Task: estimate the HSE06 hybrid DFT result for Ga_Ge (next to 6 Ni and 3 Pd) in NiPdGe (P31m) (1 of 9 replaced).
Answer: energy of substitution 0.25 eV